Simulation summary

CuPt-ordered Ga2AsP (R3m, no. 160), C_P center, in the growth that favours it most
functional: r2SCAN with HSE06 band edges
defect formation energy of the 0 charge state for EF at the valence band edge: 2.04 eV
defect formation energy of the -1 charge state for EF at the valence band edge: 2.08 eV

Cd2 Na14 O9 (P-3, no. 147), O_i center
functional: HSE06 hybrid DFT
(+/0) thermodynamic transition level above the valence band edge: 0.18 eV
donor ionization energy (+/0): 2.70 eV